Simulation summary

When a (112)-oriented Th$_3$GeO$_8$ surface in I$\bar{4}$2m is calculated with DFT-r2SCAN, the specific surface energy is 1.2 J m⁻².